Task: estimate the r²SCAN result for rhombohedral PuSc6O12 (R-3).
Answer: magnetic moment per atom 0.11 μB per atom

Q: What does r²SCAN+U give for monoclinic ThMn2O6 (C2/m)?
A: The magnetic moment per atom is 0.00 μB per atom.

Task: estimate the r²SCAN result for CoRhS4 (P21/c).
Answer: magnetic moment per atom 0.33 μB per atom

Task: estimate the r²SCAN result for AgTiWO6 (C2/c).
Answer: magnetic moment per atom 0.00 μB per atom

Q: What does r²SCAN give for La2CuMnSe5 (Cmc21)?
A: The magnetic moment per atom is 0.45 μB per atom.

Task: estimate the r²SCAN+rVV10 result for trigonal PtS2O6F2 (P-3).
Answer: magnetic moment per atom 0.18 μB per atom

Q: What does r²SCAN give for orthorhombic CeSrLiS3 (Pnma)?
A: The magnetic moment per atom is 0.00 μB per atom.

Task: estimate the r²SCAN result for orthorhombic FeCr3Ta4 (Pmmm).
Answer: magnetic moment per atom 0.18 μB per atom

Task: estimate the r²SCAN result for Y2NiSn2 (C2/m).
Answer: magnetic moment per atom 0.11 μB per atom

Q: What does r²SCAN+U give for monoclinic VNaCl3 (C2/c)?
A: The magnetic moment per atom is 0.00 μB per atom.

Task: estimate the r²SCAN result for tetragonal VHfSb (I4/mmm).
Answer: magnetic moment per atom 0.00 μB per atom

Task: estimate the r²SCAN result for monoclinic PbNbP2O8 (C2/m).
Answer: magnetic moment per atom 0.00 μB per atom

Task: estimate the r²SCAN result for tetragonal Zn2ZrSc (P4/mmm).
Answer: magnetic moment per atom 0.11 μB per atom

Task: estimate the r²SCAN+U result for tetragonal TiBa2O3F (P4/nmm).
Answer: magnetic moment per atom 0.00 μB per atom

Task: estimate the r²SCAN+U result for LiCuSbO4 (Imma).
Answer: magnetic moment per atom 0.14 μB per atom

Q: What does r²SCAN give for orthorhombic SnGaLa2 (Amm2)?
A: The magnetic moment per atom is 0.26 μB per atom.

Q: What does r²SCAN give for KSrRhO3 (C2/m)?
A: The magnetic moment per atom is 0.00 μB per atom.

Q: What does r²SCAN+rVV10 give for triclinic CaAg2LiBr6 (P-1)?
A: The magnetic moment per atom is 0.00 μB per atom.

Q: What does r²SCAN give for cubic Ni4FeNb (F-43m)?
A: The magnetic moment per atom is 0.58 μB per atom.

Task: estimate the r²SCAN result for Ba2OsOF6 (Cc).
Answer: magnetic moment per atom 0.00 μB per atom

Task: estimate the r²SCAN result for orthorhombic Sn6Fe3Ba (Cmcm).
Answer: magnetic moment per atom 0.00 μB per atom

Q: What does r²SCAN+rVV10 give for monoclinic Np2ScNa3Se6 (C2/m)?
A: The magnetic moment per atom is 0.67 μB per atom.

Q: What does r²SCAN give for BaPdF5 (P-1)?
A: The magnetic moment per atom is 0.00 μB per atom.

Task: estimate the r²SCAN result for LaScNpO6 (P-31c).
Answer: magnetic moment per atom 0.11 μB per atom

Q: What does r²SCAN give for trigonal CrNaFr2H6 (P-3m1)?
A: The magnetic moment per atom is 0.00 μB per atom.

Task: estimate the r²SCAN result for triclinic EuB2O4Cl (P-1).
Answer: magnetic moment per atom 0.75 μB per atom

Task: estimate the r²SCAN result for orthorhombic Ir6RhCr5 (Immm).
Answer: magnetic moment per atom 0.00 μB per atom

Task: estimate the r²SCAN result for tetragonal AlMnRh2 (P4/mmm).
Answer: magnetic moment per atom 1.09 μB per atom

Task: estimate the r²SCAN result for tetragonal Co9MnV2 (P4/mmm).
Answer: magnetic moment per atom 1.11 μB per atom

Task: estimate the r²SCAN result for tetragonal MoNb2Ti (P4/mmm).
Answer: magnetic moment per atom 0.00 μB per atom

Task: estimate the r²SCAN result for cubic LiEu2CN2I3 (Fd-3m).
Answer: magnetic moment per atom 1.56 μB per atom

Q: What does r²SCAN give for La4RhSn (P21/m)?
A: The magnetic moment per atom is 0.00 μB per atom.